DFT results

formula; system; theory; remark; result
α-cristobalite SiO2(101) with 4.9 single silanols per nm²; "Si atom (in H4NSi; bonded to 2 H and N, and to O of the surface) of the adsorbed product of the step O-SiH2(NEt2)* + NH3 → O-SiH2(NH2)* + HNEt2 (earlier: SiH2(NEt2)2 binds at O-H and loses NEt2 as HNEt2), coverage 0.61 per nm²"; PBEsol ΔSCF on r2SCAN+rVV10 geometries; "not checked against measurements; the product may have lower forms"; core-level Si 2p3/2 binding-energy shift (relative to Si bonded to 2 H and 2 N in gaseous SiH2(NEt2)2) 1.51 eV
Si(100)-(2×1), with one NH2 and one H on each dimer, and every NH2 on the same side of the row; Si atom (bonded to 2 H and 2 Cl, and to N of the surface) of intact adsorbed SiH2Cl2, coverage 0.85 per nm²; PBEsol ΔSCF on r2SCAN+rVV10 geometries; "not checked against measurements; at best metastable, as a reacted form is lower"; core-level Si 2p3/2 binding-energy shift (relative to Si bonded to 2 H and 2 Cl in gaseous SiH2Cl2) -2.91 eV
bare Al(111) surface; Si atom (bonded to N and 3 C) of intact adsorbed SiMe3(NMe2), coverage 0.91 per nm²; RPBE ΔSCF on r2SCAN+rVV10 geometries; "not checked against measurements; the hole is probably overscreened in this small cell"; core-level Si 2p3/2 binding-energy shift (relative to Si bonded to N and 3 C in gaseous SiMe3(NMe2), after adding the adsorbate-free surface's work function) 0.05 eV
bare Ir(111) surface; "Si atom (in C3H9Si; bonded to 3 C, and to Ir of the surface) of reacted SiMe3Cl (split into C3H9Si (on Ir) and Cl (on Ir)), coverage 0.98 per nm²"; PBEsol ΔSCF on r2SCAN+rVV10 geometries; "not checked against measurements; other products may be lower"; core-level Si 2p3/2 binding-energy shift (relative to Si bonded to 3 C and Cl in gaseous SiMe3Cl, after adding the adsorbate-free surface's work function) -2.33 eV